First-principles data

Hf4Al3 (space group P6/mmm) by rev-vdW-DF2 (remark: not checked against measurements) -> Gibbs formation energy at 200 °C, harmonic phonons -0.370 eV/atom, Gibbs formation energy at 300 °C, harmonic phonons -0.365 eV/atom, Gibbs formation energy at 400 °C, harmonic phonons -0.361 eV/atom
gas-phase reaction InH3(OH2) → InH3 + H2O by PBE0-D3(BJ) -> In-O bond length to the leaving ligand in the reactant 2.441 Å, total Mayer-Wiberg bond order to the leaving ligand 0.23, relaxed force constant of the cleaved bond, before cleavage 41 N/m, q<sub>Bader</sub>(leaving ligand) in the reactant 0.04 e, electronic dissociation energy to unrelaxed fragments 53 kJ/mol
bare (100) face of TiN, MoO2Cl2 adsorbed on a full inhibitor layer of pyridine (bound by pyridine → C5H4N* + ½ H2; 4.5 per nm²), at a gas pressure of 10 Pa, in a 1.78 nm² simulation cell by transition-state theory on r²SCAN+rVV10 (remark: not checked against measurements; the adsorbed precursor is ionized, so this holds only at about one per cell; with estimated vibrations) -> log10(equilibrium coverage) of the molecularly adsorbed species at 400 °C, as a fraction of sites and with reactions neglected -4.3
gas-phase dissociative electron attachment e⁻ + InCl(NEtMe) → In(NEtMe)⁻ + Cl by r²SCAN-D4//ωB97X-D3(BJ) (remark: not checked against measurements) -> reaction threshold energy from thermochemistry at 0 K 2.38 eV
bare W(110), reaction HfI4 → HfI3* + I* at a full inhibitor layer of bis(dimethylamino)dimethylsilane (bound by SiMe2(NMe2)2 → SiC4H12N* + C2H6N*; 1.3 per nm²), 1.48 nm² cell, gas at 10 Pa by transition-state theory on r²SCAN+rVV10 (remark: not checked against measurements; from a constrained structure, not a true saddle; the inhibitors move aside, over an unknown barrier; the rate leaves out the wait in a deeper state, so may be far too fast; the top may be a constrained point on the way into the layer; with estimated vibrations) -> log10 of the net turnover frequency in s⁻¹ at 150 °C, neglecting competing reactions -7.0, log10 of the net turnover frequency in s⁻¹ at 250 °C, neglecting competing reactions -5.8, log10 of the net turnover frequency in s⁻¹ at 350 °C, neglecting competing reactions -5.0
the aqueous equilibrium [VOF(H2O)4]⁺ + F⁻ ⇌ [VOF2(H2O)3] + H2O by r²SCAN-D4/SMD//B3LYP-D4 with no outer waters (remark: the same calculation in ωB97M-V/SMD missed its lab check; the method's mean absolute error on like measurements is 8.8 log units) -> base-10 logarithm of the binding constant K at 25 °C 20.3
m-ZrO<sub>2</sub>(-111) hydroxylated with 4.5 bridging OH nm⁻², (1-ethyl-1,4-cyclohexadiene)(ethylbenzene)ruthenium adsorbed, in-plane cell area 1.33 nm² by r²SCAN+rVV10 (remark: not checked against measurements) -> molecular adsorption energy, E(surface + molecule) − E(surface) − E(molecule) -1.13 eV
CH<sub>3</sub>C(ads) → CH<sub>2</sub>C(ads) + H(ads) on Al<sub>3</sub>Sc(111) with mixed Al/Sc termination by rev-vdW-DF2 (remark: this method missed its lab check) -> activation barrier relative to the adsorbed reactant 0.63 eV
α-quartz SiO<sub>2</sub> (space group P3<sub>2</sub>21), Ga dopant on a Si site complexed with H in an interstitial position (Ga<sub>Si</sub>–H<sub>i</sub>), spin-polarized, total moment 1 μB at charge state -1 and 0 μB at charge state -2, not the lowest-energy structure but a metastable one at charge state -2 by DFT-r2SCAN (remark: it has rearranged away from the named sites; one charge is never the lowest (negative U); the pair isn't bound at some charges; such barriers missed their lab check, and real ones can be far lower) -> height of the crossing point above the initial-state minimum in the configuration coordinate diagram, electron capture at q = -1 0.32 eV, electron capture barrier from Marcus theory (initial charge state -1) 0.17 eV, Marcus barrier for valence-band hole capture by the -2 charge state 1.76 eV
gaseous InH3(SMe2), name: (dimethyl sulfide)trihydridoindium by binary-encounter-Bethe (BEB) theory on Hartree-Fock orbitals with an ωB97M-V threshold (remark: not checked against measurements) -> Maxwellian-averaged ionization rate coefficient at an electron temperature of 2 eV 5.2e-16 m³/s, Maxwellian-averaged ionization rate coefficient at an electron temperature of 3 eV 3.8e-15 m³/s, Maxwellian-averaged ionization rate coefficient at an electron temperature of 5 eV 2.3e-14 m³/s, Maxwellian-averaged ionization rate coefficient at an electron temperature of 10 eV 1.1e-13 m³/s
stepwise complex formation [CoF<sub>4</sub>(H<sub>2</sub>O)<sub>2</sub>]⁻ + F⁻ ⇌ [CoF<sub>5</sub>(H<sub>2</sub>O)]²⁻ + H<sub>2</sub>O in water by ωB97M-V/SMD//B3LYP-D4 with 12 explicit outer waters (remark: this method missed its lab check; the method's mean absolute error on like measurements is 1.8 log units; a species may have a lower form) -> base-10 logarithm of the binding constant K at 25 °C -1.5, ΔG° of reaction at 25 °C 8.5 kJ/mol
aqueous equilibrium [La(NH3)(H2O)7]³⁺ + H2O ⇌ [La(NH3)(OH)(H2O)7]²⁺ + H⁺ by r²SCAN-D4/SMD//B3LYP-D4 with 12 explicit outer waters (remark: the same calculation in ωB97M-V/SMD missed its lab check; the method's mean absolute error on like measurements is 2.6 log units) -> −log K<sub>a</sub> at 25 °C 5.4
InAs, Sc dopant on an In site (Sc<sub>In</sub>), neutral charge state by DFT-HSE06 -> isotropic on-site force constant of Sc 8.8 eV/Å²
Y + Tl system (two neutral atoms in free space), lowest-energy electronic state found by scalar-relativistic r²SCAN -> HOMO level at 2.4 Å separation -3.87 eV, HOMO level at 2.6 Å separation -3.91 eV
amorphous Al2O3 with 7.2 OH per nm², reaction [C2H5S]* + Mo(CO)6 → [C2H5S]Mo(CO)5* + CO at a full inhibitor layer of ethanethiol (bound by EtSH + OH* → C2H5S* + H2O; 4.5 per nm²), less one molecule per cell,, 1.11 nm² cell, gas at 10 Pa by transition-state theory on ωB97M-V//r²SCAN+rVV10 (remark: not checked against measurements; one patch of a glass that a learned potential made; the slab has a lower form; with estimated vibrations) -> log10 of the net turnover frequency in s⁻¹ at 150 °C, neglecting competing reactions -7.0, log10 of the net turnover frequency in s⁻¹ at 250 °C, neglecting competing reactions -5.7, log10 of the net turnover frequency in s⁻¹ at 350 °C, neglecting competing reactions -4.7
amorphous form of Ga<sub>2</sub>O<sub>3</sub>, O atom (bonded to 3 Ga; 2.41 Å from the defect) at interstitial H (charge -1; as H on metal; nearest metals Ga at 1.6 Å, Ga at 2.3 Å, Ga at 2.6 Å, Ga at 2.7 Å and Ga at 3.1 Å) by HSE06 on r²SCAN geometries (remark: such values missed their lab check; a learned potential made the glass; usually not the lowest form at this charge; includes a lasting rearrangement of the glass) -> ¹⁷O quadrupole coupling constant (C_Q) 6.52 MHz
CuAl (space group C2/m), Cu on Al's site paired with one Al vacancy, cell with β = 125° by DFT-PBEsol (remark: the same calculation in r2SCAN missed its lab check on diffusion in compounds; its lowest form is Cu vacancy plus 2 × Cu on Al's site; a lower path may exist; the path runs obliquely to this direction) -> migration barrier along c 1.65 eV, activation energy for diffusion along c (formation + migration), stoichiometric crystal at 300 °C 2.91 eV, migration energy along c, referenced to the lowest-energy metastable state on the migration path 1.39 eV
aqueous conversion of [Ni(C3H6NO3)(H2O)4]⁺ (octahedral, triplet, ligand bound by 1 amine N and 1 carboxyl O, protonated at alcohol O) to [Ni(C3H6NO3)(H2O)3]⁺ (octahedral, triplet, ligand bound by 1 alcohol OH, 1 amine N and 1 carboxyl O, protonated at coordinated alcohol O), balanced by liquid water; ligand, in any protonation state: L-serinate by r²SCAN-D4/SMD//B3LYP-D4 with no outer waters (remark: not checked against measurements) -> standard ΔG at 25 °C 0.4 kJ/mol
the gas-phase dissociation C2HF5 → CF3CHF + F, parent molecule: pentafluoroethane by B2GP-PLYP-D3(BJ)//ωB97X-D3(BJ) (remark: not checked against measurements) -> bond dissociation energy (BDE) at 0 K 4.93 eV
CCHCHCCHC(ads) on Ir(111) by r²SCAN+rVV10//rev-vdW-DF2 (remark: the same calculation in rev-vdW-DF2 missed its lab check) -> ΔE<sub>f</sub> [CH<sub>4</sub>(g)/H<sub>2</sub>(g) reference] 6.45 eV
tetragonal P42/nmc Hf<sub>0.5</sub>Zr<sub>0.5</sub>O<sub>2</sub> with Ge substituting 6.25% of the cations, in-plane cell vectors of the polar phase's (001) plane scaled by -1% biaxial strain, own orientation of lowest energy, one special quasi-random Hf<sub>15</sub>Zr<sub>15</sub>Ge<sub>2</sub>O<sub>64</sub> cell by DFT (LDA) (remark: the same calculation in r2SCAN+rVV10 missed its lab check) -> ⟨ε^S⟩, static relative permittivity 39.3, clamped static out-of-plane κ for a fourfold axis lying in the film plane 50.7, lowest principal low-frequency permittivity at constant strain, electronic plus ionic 19.7, intermediate principal value of the clamped static dielectric tensor 45.0, maximum principal static dielectric constant, strain-clamped 53.2
WZ GaN(0001) between N-terminated WN(0001) plates with no voltage across them, 8 cation planes thick, NiAs-type WN strained to fit the film, abrupt single-domain model, at the interface that the polarization points toward by r²SCAN+rVV10 (remark: not checked against measurements; an electrode reconstructed) -> film–electrode spacing, measured from the outermost cations to the first electrode plane 1.86 Å, buckling of the interfacial electrode plane 0.01 Å, total Bader charge in the interface-side half of the electrode slab -5.07 e/nm², average Bader charge of the film's outermost N atoms -1.57 e, signed distance from the film's outermost cation plane to its outermost nitrogen atom (outward positive) -0.66 Å
gas-phase reaction ZrBr4 → ZrBr3 + Br by PBE0-D3(BJ) -> Zr-Br bond length to the leaving ligand in the reactant 2.463 Å, total Mayer-Wiberg bond order to the leaving ligand 1.11, relaxed force constant of the cleaved bond, before cleavage 212 N/m, q<sub>Bader</sub>(leaving ligand) in the reactant -0.55 e, electronic dissociation energy to unrelaxed fragments 445 kJ/mol
F-covered monoclinic ZrO<sub>2</sub>(-111), 18.0 F atoms/nm², reaction Zr(HCOO)2* + 2 F* → Zr vacancy + ZrF2(HCOO)2(g) at a top Zr atom (originally bonded to already come out onto the surface, 6.4 Å from its site, and has 6 F), 1.33 nm² supercell with the surface rebuilt by HSE06-D3(BJ)//r²SCAN+rVV10 (remark: not checked against measurements; includes a rearrangement of the surface; the surface has many rebuilt forms, and lower ones may exist; the surface is metastable, as it has a lower form) -> desorption energy of the volatile etch product 3.58 eV